compound & symmetry & functional & B$_{0}$ [GPa] \\
\hline
La$_{2}$ScIr$_{3}$Ge$_{4}$ & P$\bar{4}$m2 & r2SCAN & 132 \\
BaPd3Si2 & C2/m & r2SCAN & 97 \\
Ir7Zn & Fm-3m & r2SCAN & 339 \\
Ba$_{6}$TeS$_{4}$ & Cmcm & r²SCAN+rVV10 & 37 \\
Nb$_{4}$GeSiC$_{2}$ & P$\bar{6}$m2 & r2SCAN & 211 \\
RbSn$_{2}$Br$_{5}$ & I4/mcm & r²SCAN+rVV10 & 16 \\
La$_{4}$IrPt$_{2}$ & C2/m & r2SCAN & 41 \\
Ta$_{2}$Nb$_{3}$Al & Cmmm & r2SCAN & 176 \\